phonons alone in PBEsol, with the spins held in order, at 300 K predicts that Fe8Co [I4/mmm] has a phonon-limited mean free path of electrons at 300 K of 12.0 nm and a phonon-limited resistivity at 300 K of 7.15 μΩ cm.
phonons alone in PBEsol, with the spins held in order, at 300 K gives D019 Fe3Sn a phonon-limited mean free path of electrons at 300 K of 7.7 nm and a phonon-limited resistivity at 300 K of 21.08 μΩ cm.
phonons alone in PBEsol, with the spins held in order, at 300 K predicts that Mn3Ga2Al [Cmmm, No. 65] (remark: relaxed again to a c axis 7% shorter than its try's) has a phonon-limited mean free path of electrons at 300 K of 8.5 nm and a phonon-limited resistivity at 300 K of 20.30 μΩ cm.
phonons alone in PBEsol, with the spins held in order, at 300 K gives MnNi6Ge [P4/mmm] a phonon-limited mean free path of electrons at 300 K of 15.7 nm and a phonon-limited resistivity at 300 K of 9.56 μΩ cm.